DFT results

* α-quartz SiO2(0001) (bare, siloxane-bridged surface, no silanols), etch step (*O)3SiF + H2O(g) → (*O)2SiF(OH) + *OH (H2O breaking the Si-O back bond; once the site has reacted with 1 HF), 1.44 nm² cell: transition-state theory on r2SCAN+rVV10 (remark: this method missed its lab check on barriers) log₁₀[r(1 Torr, 25 °C)/s⁻¹] for reaction from the gas phase (r per free site) -14.2, log₁₀[r(1 Torr, 250 °C)/s⁻¹] for reaction from the gas phase (r per free site) -7.2, log₁₀[r(1 Torr, 600 °C)/s⁻¹] for reaction from the gas phase (r per free site) -3.4, log10 of the rate constant in s⁻¹ for passage from the adsorbed state through the TS at 25 °C -9.3, log10 of the rate constant in s⁻¹ for passage from the adsorbed state through the TS at 250 °C -0.6, log10 of the rate constant in s⁻¹ for passage from the adsorbed state through the TS at 600 °C 4.0